Computed values

Q: What does PBE0-D3(BJ)//ωB97X-D3(BJ) give for the gas-phase protolysis ScCp3 + HCOOH → Sc(HCOO)Cp2 + CpH (remark: the same calculation in ωB97M-V missed its lab check on transition metals' reaction enthalpies)?
A: The enthalpy change of the reaction at 298 K is -120.8 kJ/mol.

Q: What does CCSD(T)//ωB97X-D3(BJ) give for the gas-phase protolysis BCl3 + CH3OH → BCl2OCH3 + HCl?
A: The enthalpy change of the reaction at 298 K is -69.9 kJ/mol.

Task: estimate the PBE0-D3(BJ) result for the gas-phase reaction WO2HI → WO2 + HI (remark: not checked against measurements).
Answer: reaction enthalpy ΔHr at T = 298 K 371.0 kJ/mol and reaction entropy at a temperature of 298 K and a pressure of 1 bar 139 J/(mol K)

Q: What does PBE0-D3(BJ) give for the gas-phase reaction Sr(NEt2)2 → SrH(NEt2) + EtN=CHMe (remark: not checked against measurements)?
A: The reaction enthalpy ΔHr at T = 298 K is 164.4 kJ/mol and the reaction entropy at a temperature of 298 K and a pressure of 1 bar is 188 J/(mol K).

Task: estimate the ωB97M(2)//PBE0-D3(BJ) result for the gas-phase reaction SiH3(NEt2) + NH3 → SiH2(NH2)(NEt2) + H2.
Answer: reaction enthalpy ΔHr at T = 298 K -54.9 kJ/mol

Q: What does PBE0-D3(BJ)//ωB97X-D3(BJ) give for the gas-phase oxidative addition of HCl to RhCl(PF₃)₂ to form RhHCl₂(PF₃)₂ (remark: the same calculation in ωB97M-V missed its lab check on transition metals' reaction enthalpies)?
A: The enthalpy change of the reaction at 298 K is -60.6 kJ/mol.

Task: estimate the r2SCAN-D4//PBE0-D3(BJ) result for the gas-phase reaction MoOBr3 + NH3 → MoOBr2(NH2) + HBr (remark: not checked against measurements).
Answer: reaction enthalpy ΔHr at T = 298 K 48.4 kJ/mol

Task: estimate the PBE0-D3(BJ) result for the gas-phase reaction Al(CH3CH(CH2)CH3)2I → Al(CH3CH(CH2)CH3)I + CH3CH(CH2)CH3 (remark: not checked against measurements).
Answer: reaction enthalpy ΔrH at T = 298 K 307.9 kJ/mol and entropy change on reaction at a temperature of 298 K and a pressure of 1 bar 205 J/(mol K)

Task: estimate the CCSD(T)//ωB97X-D3(BJ) result for the formation of Sn(SiH₂Cl)Cl₃ from SnCl₄ and SiH₂ via gas-phase insertion.
Answer: enthalpy change of the reaction at 298 K -267.6 kJ/mol

Task: estimate the CCSD(T)//PBE0-D3(BJ) result for the gas-phase reaction SiH3Br → SiH2Br + H (remark: not checked against measurements).
Answer: reaction enthalpy ΔrH at T = 298 K 381.3 kJ/mol

Task: estimate the PW6B95-D3(BJ)//ωB97X-D3(BJ) result for the gas-phase insertion TaCl5 + SiH2 → Ta(SiH2Cl)Cl4 (remark: the same calculation in ωB97M-V missed its lab check on transition metals' reaction enthalpies; the bond is only partly broken in the product).
Answer: enthalpy change of the reaction at 298 K -209.9 kJ/mol

Task: estimate the CCSD(T)//ωB97X-D3(BJ) result for the gas-phase ligand exchange MoOCl4 + AlI3 → MoOCl3I + AlClI2 (remark: not checked against measurements).
Answer: enthalpy change of the reaction at 298 K -15.7 kJ/mol

Task: estimate the ωB97M-V//PBE0-D3(BJ) result for the gas-phase reaction TiCl4 + H2O → TiCl3(OH) + HCl (remark: not checked against measurements).
Answer: reaction enthalpy ΔHr at T = 298 K 5.3 kJ/mol, Gibbs energy change on reaction at 298 K and 1 bar -3 kJ/mol, Gibbs energy change on reaction at 500 K and 1 bar -9 kJ/mol and Gibbs energy change on reaction at 700 K and 1 bar -15 kJ/mol

Q: What does ωB97M-V//ωB97X-D3(BJ) give for the gas-phase reaction Si(CH3)3(N(CH3)2) + Si(OCH3)(OSiH3)3 → Si(CH3)3(OSi(OSiH3)3) + N(CH3)3 (second reactant: a molecular model of a methoxy group; surface modeled: silica) (remark: not checked against measurements)?
A: The enthalpy change of the reaction at 298 K is -114.8 kJ/mol, the free enthalpy of reaction ΔrG at 100 °C and 1 bar is -97.4 kJ/mol, the free enthalpy of reaction ΔrG at 200 °C and 1 bar is -93.1 kJ/mol, the free enthalpy of reaction ΔrG at 300 °C and 1 bar is -88.8 kJ/mol and the free enthalpy of reaction ΔrG at 400 °C and 1 bar is -84.6 kJ/mol.

Q: What does CCSD(T)//PBE0-D3(BJ) give for the gas-phase reaction Y(NEtMe)3 + H2O → Y(NEtMe)2(OH) + HNEtMe (remark: not checked against measurements)?
A: The reaction enthalpy ΔHr at T = 298 K is -70.8 kJ/mol.

Task: estimate the RPBE//PBE0-D3(BJ) result for the gas-phase reaction SiBr2I2 → SiBr2I + I.
Answer: reaction enthalpy ΔrH at T = 298 K 231.6 kJ/mol